When Nb4SnC2Sb [P-6m2] is calculated with r2SCAN, the width of the hyperbolic region is 0.00 eV and the avg. Im ε_inter for λ from 800 to 2500 nm is 40.